| compound | symmetry | system | functional | result |
|---|---|---|---|---|
| AsC2Hf4In | P-6m2 | (11-20)-oriented surface, thickness t = 5.0 Å | r²SCAN | mean distance to the nearest neighbour 2.346 Å; distance between the film's outermost nuclei 4.193 Å; shortest distance between two atoms 2.131 Å |
| KTlS | P21/m | (100) surface, 22.2 Å film | HSE | mean distance to the nearest neighbour 2.927 Å; distance between the film's outermost nuclei 20.17 Å; shortest distance between two atoms 2.779 Å |
| GaRh3 | Pmmn | (100)-oriented surface, thickness t = 4.4 Å | r²SCAN | mean distance to the nearest neighbour 2.605 Å; distance between the film's outermost nuclei 2.371 Å; shortest distance between two atoms 2.582 Å |
| BiSbSe2Te | P21/m | isolated sheet, thickness of 2 layers | HSE06+D3 | mean distance to the nearest neighbour 2.798 Å; height between the outermost atoms 17.30 Å; mean spacing of the layers 10.06 Å |
| MnNi2Al3 | - | (110) film, about 8 Å thick, with Zn for the outermost Al | GGA-PBEsol | mean distance to the nearest neighbour 2.431 Å; height between the outermost atoms 6.261 Å; distance from a replaced site to the nearest atom of the rest of the film 2.455 Å |
| MoPdV2 | P4/mmm | (110)-oriented surface, thickness t = 10.8 Å | r²SCAN | mean distance to the nearest neighbour 2.533 Å; distance between the film's outermost nuclei 8.581 Å; shortest distance between two atoms 2.476 Å |
| Mn5Ta4V | P4/mmm | (101)-oriented surface, thickness t = 8.8 Å | r²SCAN | mean distance to the nearest neighbour 2.464 Å; distance between the film's outermost nuclei 8.043 Å; shortest distance between two atoms 2.255 Å |
| YAlN2 | Pna21 | (010) surface, 10.5 Å film | HSE | mean distance to the nearest neighbour 1.940 Å; distance between the film's outermost nuclei 8.985 Å; shortest distance between two atoms 1.799 Å |
| CdCl6KSb | P312 | (11-20)-oriented surface, thickness t = 3.4 Å | r²SCAN | mean distance to the nearest neighbour 2.553 Å; distance between the film's outermost nuclei 3.116 Å; shortest distance between two atoms 2.407 Å |
| Co2CuAl3 | P4/mmm | (110) surface, 10.0 Å film | r²SCAN | mean distance to the nearest neighbour 2.441 Å; distance between the film's outermost nuclei 8.119 Å; shortest distance between two atoms 2.390 Å |
| Hf2IrMn | P4/mmm | (110)-oriented surface, thickness t = 11.2 Å | r²SCAN | mean distance to the nearest neighbour 2.740 Å; distance between the film's outermost nuclei 9.229 Å; shortest distance between two atoms 2.683 Å |
| AuGaZn4 | P4/mmm | (110)-oriented surface, thickness t = 4.8 Å | r²SCAN | mean distance to the nearest neighbour 2.590 Å; distance between the film's outermost nuclei 2.673 Å; shortest distance between two atoms 2.571 Å |
| CaGa5Sc4 | P4/mmm | (101)-oriented surface, thickness t = 9.9 Å | r²SCAN | mean distance to the nearest neighbour 2.847 Å; distance between the film's outermost nuclei 8.947 Å; shortest distance between two atoms 2.744 Å |
| MgNd2Ni2 | P4/mbm | (100)-oriented surface, thickness t = 3.7 Å | GGA-PBEsol | mean distance to the nearest neighbour 2.489 Å; distance between the film's outermost nuclei 3.082 Å; shortest distance between two atoms 2.325 Å |
| AsGa2In3Sb4 | Imm2 | (100)-oriented surface, thickness t = 8.9 Å | r²SCAN | mean distance to the nearest neighbour 2.683 Å; distance between the film's outermost nuclei 7.463 Å; shortest distance between two atoms 2.613 Å |
| Hf2Zn2Ga | Cmmm | (110) surface, 4.0 Å film | r²SCAN | mean distance to the nearest neighbour 2.737 Å; distance between the film's outermost nuclei 3.135 Å; shortest distance between two atoms 2.706 Å |
| AuNbRu | Cmcm | (100)-oriented surface, thickness t = 6.1 Å | r²SCAN | mean distance to the nearest neighbour 2.591 Å; distance between the film's outermost nuclei 4.763 Å; shortest distance between two atoms 2.503 Å |
| Au2In2Sn | P21/m | (010)-oriented surface, thickness t = 4.7 Å | r²SCAN | mean distance to the nearest neighbour 2.785 Å; distance between the film's outermost nuclei 2.913 Å; shortest distance between two atoms 2.755 Å |
| ScMoC2 | - | (11-20) film, about 8 Å thick (on the ordered crystal's own axes), with Lu for the outermost Sc | GGA-PBEsol | mean distance to the nearest neighbour 2.014 Å; height between the outermost atoms 6.523 Å; distance from a replaced site to the nearest atom of the rest of the film 2.312 Å |
| CdHgMg2Se4 | P3m1 | (11-20)-oriented surface, thickness t = 4.3 Å | HSE | mean distance to the nearest neighbour 2.528 Å; distance between the film's outermost nuclei 2.688 Å; shortest distance between two atoms 2.498 Å |
| Ni5Ta | C2/m | (110)-oriented surface, thickness t = 12.8 Å | r²SCAN | mean distance to the nearest neighbour 2.457 Å; distance between the film's outermost nuclei 11.58 Å; shortest distance between two atoms 2.390 Å |
| PdRuTi4 | P4/mmm | (110)-oriented surface, thickness t = 8.6 Å | r²SCAN | mean distance to the nearest neighbour 2.610 Å; distance between the film's outermost nuclei 6.478 Å; shortest distance between two atoms 2.532 Å |
| FePdNi4 | C2/m | (100) surface, 11.3 Å film | GGA-PBEsol | mean distance to the nearest neighbour 2.432 Å; distance between the film's outermost nuclei 9.868 Å; shortest distance between two atoms 2.360 Å |
| AsIn5NP3 | Cm | (010)-oriented surface, thickness t = 6.1 Å | r²SCAN | mean distance to the nearest neighbour 2.383 Å; distance between the film's outermost nuclei 4.916 Å; shortest distance between two atoms 2.079 Å |
| InPd2Sr | R-3m | (10-10)-oriented surface, thickness t = 8.0 Å | r²SCAN | mean distance to the nearest neighbour 2.755 Å; distance between the film's outermost nuclei 6.274 Å; shortest distance between two atoms 2.627 Å |
| Ra2Sn | Fm-3m | (111)-oriented surface, thickness t = 9.8 Å | HSE | mean distance to the nearest neighbour 3.758 Å; distance between the film's outermost nuclei 7.603 Å; shortest distance between two atoms 3.755 Å |
| AsAuSn | C2 | (100)-oriented surface, thickness t = 6.7 Å | r²SCAN | mean distance to the nearest neighbour 2.533 Å; distance between the film's outermost nuclei 4.420 Å; shortest distance between two atoms 2.464 Å |
| ZrNiGe | Pnma | (100) surface, 9.8 Å film | r²SCAN | mean distance to the nearest neighbour 2.468 Å; distance between the film's outermost nuclei 9.372 Å; shortest distance between two atoms 2.300 Å |
| Ru5Ta | P-62m | (10-10)-oriented surface, thickness t = 16.4 Å | r²SCAN | mean distance to the nearest neighbour 2.629 Å; distance between the film's outermost nuclei 14.99 Å; shortest distance between two atoms 2.489 Å |
| CHf2In | R3m | (11-20)-oriented surface, thickness t = 4.9 Å | r²SCAN | mean distance to the nearest neighbour 2.365 Å; distance between the film's outermost nuclei 3.209 Å; shortest distance between two atoms 2.111 Å |
| Rh3Cu | P-6m2 | (11-20) surface, 5.3 Å film | r²SCAN | mean distance to the nearest neighbour 2.528 Å; distance between the film's outermost nuclei 3.829 Å; shortest distance between two atoms 2.444 Å |
| Co5Pt2 | C2/m | (001)-oriented surface, thickness t = 17.1 Å | GGA-PBEsol | mean distance to the nearest neighbour 2.469 Å; distance between the film's outermost nuclei 15.76 Å; shortest distance between two atoms 2.350 Å |